Ag2AlF5 (#63); DFT (r2SCAN); Vzz at the Ag nucleus -6.83 ×10²¹ V/m²; asymmetry parameter of the electric field gradient at Ag 0.58; Vzz at the Al nucleus 1.54 ×10²¹ V/m²; asymmetry parameter of the electric field gradient at Al 0.02; magnitude of e²qQ/h at the Al site 5.46 MHz; frequency of the uppermost Al NQR line 1.64 MHz